crystal	system	theory	remark	result
CCHC(C)CHCCHC/Ru(10$\bar{1}$1) adsorption system	-	optB88-vdW//rev-vdW-DF2	the same calculation in rev-vdW-DF2 missed its lab check	formation energy relative to CH$_4$(g) and H$_2$(g) 7.25 eV
TiN (100), bare	(benzene)(1,3-cyclohexadiene)ruthenium adsorbed on a full inhibitor layer of acetic acid (bound by AcOH → C2H3O2* + ½ H2; 5.6 per nm²), 1.78 nm² supercell	rev-vdW-DF2//r2SCAN+rVV10	not checked against measurements	molecular adsorption energy, E(surface + molecule) − E(surface) − E(molecule) -0.44 eV
amorphous Al$_2$O$_3$ with 7.2 OH per 100 Å² of surface	reaction O-H* + MoOCl4 → O-MoOCl3* + HCl at a full inhibitor layer of bis(dimethylamino)dimethylsilane (bound by SiMe2(NMe2)2 + H* → SiC4H12N* + C2H7N; 1.8 per nm²), 1.11 nm² supercell, gas pressure 10 Pa	transition-state theory on rev-vdW-DF2//r2SCAN+rVV10	not checked against measurements; from a constrained structure, not a true saddle; one patch of a glass that a learned potential made; the products lie above the transition state; the slab has a lower form; with estimated vibrations	log10 of the net rate per site in s⁻¹ at 250 °C, for this reaction in the absence of competing ones 3.4; log10 of the net rate per site in s⁻¹ at 400 °C, for this reaction in the absence of competing ones 2.6; log10 of the net rate per site in s⁻¹ at 550 °C, for this reaction in the absence of competing ones 2.1
magnesium-doped Hf$_{0.5}$Zr$_{0.5}$O$_2$ in the polar Pca2_1 phase, Mg on 3.12% of cation sites with compensating V_O on 1.56% of O sites	coherently strained (111) film, +2% biaxial, disorder represented by one Zr$_{16}$Hf$_{15}$MgO$_{63}$ quasirandom cell, single ferroelectric domain, 1-axis long, 3-axis parallel to the fluorite-referenced polarization	GGA-PBEsol	not checked against measurements	e$_{33}$ -1.17 C m⁻²; e$_{31}$ -2.04 C m⁻²; e$_{32}$ -1.67 C m⁻²; e$_{15}$ -0.33 C m⁻²; e$_{24}$ 0.77 C m⁻²